Calculated properties

α-cristobalite SiO2(101) with 4.9 single silanols per nm², reaction O-SiHMe(OEt)* + O3 → O-SiMe(OEt)(OOOH)* (oxidant's insertion; following O-H* + SiHMe(OEt)2 → O-SiHMe(OEt)* + EtOH; the grafted Si is bonded to one O of the surface), 1.63 nm² cell by transition-state theory on rev-vdW-DF2//r2SCAN+rVV10 (remark: not checked against measurements; one determinant describes ozone poorly) → log10 of the rate constant in s⁻¹ from the adsorbed state at 300 °C 10.5, log10 of the rate constant in s⁻¹ from the adsorbed state at 400 °C 10.7